{"formula": "NiWO4", "sg": "P21/c", "case": "(010) surface, 7.0 Å film", "xc": "BEEF-vdW", "largest local magnetic moment (spin contribution) [μB]": 1.561}
{"formula": "Ga4InBP6", "sg": "P3m1, no. 156", "case": "P-site Sn (site 5 of 6), on 1 of 24 sublattice sites", "xc": "DFT-PBEsol", "remark": "doubtful", "substitution energy [eV]": 2.18}
{"formula": "Al3P2Sb", "sg": "P3m1, no. 156", "case": "P-site As (site 1 of 2), on 1 of 18 sublattice sites", "xc": "TASK", "calculated largest energy gap near the Fermi level [eV]": 1.054, "calculated energy gap between occupied and unoccupied states [eV]": 1.054}
{"formula": "InRuZrSc (110) surface", "sg": "P4mm, no. 99", "case": "film thickness 6.8 Å", "xc": "PET-MAD-S 1.6 (machine-learned potential)", "surface energy per unit area [J m⁻²]": 1.47}
{"formula": "Cu2Na3SbO6", "sg": "C2/m, no. 12", "case": "Cu-site Bi, on 1 of 6 sublattice sites", "xc": "hybrid DFT (HSE06)", "remark": "not the ground state; doubtful", "calculated largest energy gap near the Fermi level [eV]": 2.083}
{"formula": "SrEuAu2Zn4Ge2", "sg": "Amm2", "xc": "rev-vdW-DF2+U", "remark": "doubtful: it includes the strain energy of another functional's geometry", "ΔH_mix relative to EuAuZn2Ge (I4mm) and SrAuZn2Ge (I4mm) [meV/atom]": -0.405}
{"formula": "MnPd5As", "sg": "P4/mmm", "case": "neutral Mn interstitial, 28-atom cell", "xc": "hybrid DFT (HSE06)", "DOS near EF (about ±0.4 eV) [states/eV per atom]": 0.214, "spin polarization ratio near the Fermi energy [%]": 28.78, "total magnetic moment per cell [μB]": 24.16, "largest local magnetic moment (spin contribution) [μB]": 4.524}
{"formula": "Zr3Ba2O8", "sg": "C2/m, no. 12", "xc": "MACE-MPA-0 (machine-learned potential)", "bulk modulus B [GPa]": 95}